Computed values

With DFT-LDA, we obtain for Y-doped polar orthorhombic HfO2 (Pca2₁) with Y on 12.5% of cation sites and charge-compensating vacancies on 3.12% of O sites (zero external stress, single Hf28Y4O62 SQS cell, lowest-lying free (unconstrained) switching path found, 32-f.u. cell) (remark: not checked against measurements; its saddle is one of uniform reversal) a polarization switching barrier of 30.9 meV per formula unit.